crystal & symmetry & theory & result \\
\hline
tetragonal ordered Sc₀.₅Al₀.₅N & No. 115 & GGA-PBE & m_h* (harmonic average over directions) 1.938 m0 \\
hexagonal Ru₃Pt & No. 187 & GGA-PBEsol & D(E) averaged from about 0.2 eV below to about 0.2 eV above E_F 0.800 states/eV per atom; mean carrier speed at the Fermi energy 5.078 10⁵ m/s; isotropically averaged Drude plasma energy 6.797 eV; ab-plane unscreened plasma frequency 7.531 eV; Drude ħω_p (c-axis component) 5.017 eV; (ρλ)_avg over directions 6.299 10⁻¹⁶ Ω m² \\
rhombohedral ordered Mo₀.₅W₀.₅C & No. 166 & PET-MAD-S 1.6 (machine-learned potential) & enthalpy of formation 0.17 eV/atom \\
cubic TiPtSi & No. 216 & AM05 & volume per atom 16.6 A^3/atom \\